Simulation summary

At the r²SCAN level, an oxygen interstitial (O_{i}) in Ti4TaC4 in I4/m shows an O–host binding energy for a single guest atom of 5.16 eV, a ΔV_rel(O_i) of 0.4 Å^3 and a net cell magnetic moment change ΔM for one added O atom of 0.00 Bohr magnetons.
At the r²SCAN level, interstitial oxygen (O_{i}) in Zr6As2O in C2/m shows an O–host binding energy for a single guest atom of 5.72 eV, a ΔV_rel(O_i) of -0.6 Å^3 and a net cell magnetic moment change ΔM for one added O atom of 0.00 Bohr magnetons.
According to r²SCAN, interstitial oxygen (O_{i}) in MgMnO3 in R-3 has an O–host binding energy for a single guest atom of -2.37 eV, a ΔV_rel(O_i) of 10.3 Å^3, a net cell magnetic moment change ΔM for one added O atom of 0.00 Bohr magnetons and a magnitude of the volume change on inserting one O atom of 10.3 Å^3.
At the r²SCAN level, interstitial O in Ti5Si4 in P41212 shows an O–host binding energy for a single guest atom of 2.83 eV, a ΔV_rel(O_i) of 6.2 Å^3 and a net cell magnetic moment change ΔM for one added O atom of 0.00 Bohr magnetons.
At the r²SCAN level, interstitial oxygen (O_{i}) in pyrochlore Gd2Ru2O7 shows an O–host binding energy for a single guest atom of -1.76 eV, a ΔV_rel(O_i) of 4.9 Å^3 and a net cell magnetic moment change ΔM for one added O atom of 2 Bohr magnetons.
At the r²SCAN level, interstitial O in Zr6P2O in C2/m shows an O–host binding energy for a single guest atom of 5.94 eV, a ΔV_rel(O_i) of -0.2 Å^3 and a net cell magnetic moment change ΔM for one added O atom of 0.00 Bohr magnetons.
According to r2SCAN+rVV10, an oxygen interstitial (O_{i}) in Cd7ZnTe8 in F-43m has an O–host binding energy for a single guest atom of 0.53 eV, a ΔV_rel(O_i) of 13.4 Å^3 and a net cell magnetic moment change ΔM for one added O atom of 0.00 Bohr magnetons.
At the r²SCAN level, interstitial O in GaTi4N3 in P63/mmc shows an O–host binding energy for a single guest atom of 2.30 eV, a ΔV_rel(O_i) of 10.1 Å^3 and a net cell magnetic moment change ΔM for one added O atom of 0.00 Bohr magnetons.
According to r²SCAN, an oxygen interstitial (O_{i}) in Sc4C3 in I-43d has an O–host binding energy for a single guest atom of 2.66 eV, a ΔV_rel(O_i) of 9.0 Å^3 and a net cell magnetic moment change ΔM for one added O atom of 0.00 Bohr magnetons.
At the r²SCAN level, interstitial oxygen (O_{i}) in Ti5O2 in C2/c shows an O–host binding energy for a single guest atom of 5.30 eV, a ΔV_rel(O_i) of 1.3 Å^3 and a net cell magnetic moment change ΔM for one added O atom of 0.00 Bohr magnetons.
At the r²SCAN level, an oxygen interstitial (O_{i}) in Ti2InN in P63/mmc (remark: with a doubt in its output) shows an O–host binding energy for a single guest atom of 2.85 eV.
According to r²SCAN, interstitial O in Sc3MoN4 in P2/c has an O–host binding energy for a single guest atom of -1.11 eV, a ΔV_rel(O_i) of 11.5 Å^3 and a net cell magnetic moment change ΔM for one added O atom of 0.00 Bohr magnetons.
At the r²SCAN level, interstitial oxygen (O_{i}) in BaGdO2 in R-3m shows an O–host binding energy for a single guest atom of 4.14 eV, a ΔV_rel(O_i) of 16.1 Å^3 and a net cell magnetic moment change ΔM for one added O atom of 0.05 Bohr magnetons.
According to r²SCAN, an oxygen interstitial (O_{i}) in Cu7Si in Fm-3m (remark: sensitive to the k-mesh) has an O–host binding energy for a single guest atom of 0.58 eV.
At the r²SCAN level, an oxygen interstitial (O_{i}) in Hf5Si3N in P63/mcm (remark: with one N atom pushed out of its site, with the framework broken) shows an O–host binding energy for a single guest atom of 2.78 eV.
According to r²SCAN, interstitial O in Zr6N5 in C2/m has an O–host binding energy for a single guest atom of 5.02 eV, a ΔV_rel(O_i) of -0.2 Å^3 and a net cell magnetic moment change ΔM for one added O atom of 0.00 Bohr magnetons.
According to r²SCAN, interstitial O in FeGa3 in P42/mnm has an O–host binding energy for a single guest atom of 1.52 eV, a ΔV_rel(O_i) of 6.7 Å^3 and a net cell magnetic moment change ΔM for one added O atom of 0.00 Bohr magnetons.
According to GGA-PBEsol, an oxygen interstitial (O_{i}) in Ti3Ga2N in P4132 has an O–host binding energy for a single guest atom of 2.05 eV, a ΔV_rel(O_i) of 10.3 Å^3 and a net cell magnetic moment change ΔM for one added O atom of 0.00 Bohr magnetons.
At the r²SCAN level, an oxygen interstitial (O_{i}) in Pt2Te in P63/mmc (remark: sensitive to the k-mesh) shows an O–host binding energy for a single guest atom of -0.43 eV.
According to r²SCAN, an oxygen interstitial (O_{i}) in CoGaSn in F-43m (remark: with the framework broken) has an O–host binding energy for a single guest atom of 0.98 eV.
According to r²SCAN, interstitial O in AlB2-type ZrB2 in P6/mmm (remark: with the framework broken) has an O–host binding energy for a single guest atom of -1.17 eV.
According to r²SCAN, an oxygen interstitial (O_{i}) in Pd4Ge in P-1 has an O–host binding energy for a single guest atom of -0.09 eV, a ΔV_rel(O_i) of 11.2 Å^3 and a net cell magnetic moment change ΔM for one added O atom of 0.00 Bohr magnetons.
At the r2SCAN+rVV10 level, an oxygen interstitial (O_{i}) in La4BiTe3 in I4/mmm shows an O–host binding energy for a single guest atom of 4.58 eV, a ΔV_rel(O_i) of 5.7 Å^3 and a net cell magnetic moment change ΔM for one added O atom of 0.00 Bohr magnetons.
At the r²SCAN level, an oxygen interstitial (O_{i}) in Hf3ZnN in Cmcm shows an O–host binding energy for a single guest atom of 4.31 eV, a ΔV_rel(O_i) of 6.9 Å^3 and a net cell magnetic moment change ΔM for one added O atom of 0.00 Bohr magnetons.